First-principles data

crystal & system & theory & remark & result \\
\hline
interstitial H near the a-HfO$_{2}$/a-In$_{3}$GaZn$_{2}$O$_{8}$ interface & 0.2 Å deep in the amorphous HfO$_{2}$ measured from interface #1, number of bonds: 1 to O for charge +1 e, 1 to In and 1 to Zn for charge -1 e & hybrid DFT (HSE06) & one site in one model; one charge is only metastable; this method missed its lab check & trap energy E$_{T}$ − E$_{V}$ for the +1/-1 transition, with respect to the a-In$_{3}$GaZn$_{2}$O$_{8}$ valence band 2.90 eV; thermodynamic transition level (+1/-1), energy below the conduction band minimum of amorphous In$_{3}$GaZn$_{2}$O$_{8}$ -0.64 eV; trap energy E$_{T}$ − E$_{V}$ for the +1/-1 transition, with respect to the a-HfO$_{2}$ valence band 3.32 eV; thermodynamic transition level (+1/-1), energy below the conduction band minimum of amorphous HfO$_{2}$ 2.23 eV \\
O vacancy near the amorphous Al$_{2}$O$_{3}$/amorphous In$_{3}$GaZn$_{2}$O$_{8}$ interface & 0.4 Å from interface 1 in a-Al$_{2}$O$_{3}$, coordinated by 3 Al & TASK & one site in one model; one charge is only metastable; not converged with the cell's size; a lower structure may be missing; the same calculation in HSE06 missed its lab check & trap energy E$_{T}$ − E$_{V}$ for the +2/+1 transition, with respect to the a-In$_{3}$GaZn$_{2}$O$_{8}$ valence band 4.54 eV; trap energy E$_{T}$ − E$_{V}$ for the +2/0 transition, with respect to the a-In$_{3}$GaZn$_{2}$O$_{8}$ valence band 3.31 eV \\